Within HSE12s, the (100) face of Ir<sub>2</sub>La<sub>5</sub>Zn<sub>5</sub> (space group C2/m, monoclinic) (17.2 Å thick film) (remark: doubtful: it includes the strain energy of another functional's geometry) is found to have a surface energy of 0.9 J/m2.